Simulation summary

When the (0 1 1) face of Zn4Ag3Mg (space group Immm) (top layer a half layer of Zn, then Ag) is calculated with DFT-r2SCAN, the work function Φ is 4.24 eV.